Within rev-vdW-DF2, the band of the umbrella of CH3 bonded to N (mixed with the antisymmetric deformation of CH3 bonded to N; 6 modes per cell) at the reacting site after the step Hf-O-H* + Hf(NMe2)4 → Hf-O-Hf(NMe2)3* + HNMe2 (earlier: HfCl4 binds at O-H and loses Cl as HCl, then H2O replaces the grafted group's Cl with OH, releasing HCl (three times)) on α-cristobalite SiO$_2$(101) slab bearing 4.9 single silanols (≡Si-OH) per square nanometer of surface (computational cell 1.6 nm² in area) (remark: such values missed their lab check in r2SCAN+rVV10; the product may have lower forms) is found to have an intensity-weighted ⟨ν̃_harm⟩ of 1404 cm^-1.